Simulation summary

cubic IrTa3 (#223); MS2; computed bandgap energy: 0.00 eV; vs lab value: band gap 0 eV (A15, a metal, no gap)